Task: estimate the PET-OMat-S (machine-learned potential) result for Cd substituting for Zn in Cu2ZnSiS4 [Pmn21] (1 in 4).
Answer: substitution energy 0.37 eV

Q: What does SCAN+rVV10 give for W replacing Si in Hf₅Si₃ [P6₃/mcm] (1/12 substitution) (remark: doubtful: it includes the strain energy of another functional's geometry)?
A: The substitution energy is 3.17 eV.

Task: estimate the LDA result for Ag replacing Zn in HgZnSe₂ [P-4m2] (1/8 substitution) (remark: doubtful: it includes the strain energy of another functional's geometry).
Answer: substitution energy 1.65 eV

Task: estimate the r2SCAN result for P replacing Bi (site 2 of 2) in BaBiO₃ [R3] (1/8 substitution).
Answer: substitution energy -3.05 eV

Q: What does PET-OMat-S (machine-learned potential) give for V substituting for W (next to 1 S and 5 Se) in TaW3S3Se5 [P1] (1 in 6) (remark: doubtful: it includes the strain energy of another functional's geometry)?
A: The substitution energy is -0.51 eV.

Task: estimate the r2SCAN+SOC result for Si replacing Pt in A15 Nb₃Pt [Pm-3n] (1/8 substitution).
Answer: substitution energy -0.28 eV

Task: estimate the PET-OMat-S (machine-learned potential) result for Ti substituting for Co in B2 CoFe [Pm-3m] (1 in 16).
Answer: substitution energy -0.24 eV

Q: What does PBEsol give for Li replacing Hg (site 3 of 3) in Cd₂Hg₃Zn₂Te₇ [P1] (1/6 substitution)?
A: The substitution energy is -0.78 eV.

Q: What does PBEsol give for Hf replacing Pu in PuZn₂ [Fd-3m] (1/8 substitution)?
A: The substitution energy is 0.46 eV.

Task: estimate the SevenNet-l3i5 (machine-learned potential) result for Au replacing Ag in Ni₃AgCu₂Sn₂ [P-4m2] (1/4 substitution).
Answer: substitution energy -0.25 eV

Task: estimate the PBEsol result for V substituting for Ge in AgTlGeF6 [F-43m] (1 in 4).
Answer: substitution energy -1.68 eV

Task: estimate the r2SCAN+rVV10+SOC result for K replacing Ba in BaTa₄O₆ [P4/mmm] (1/4 substitution).
Answer: substitution energy 1.59 eV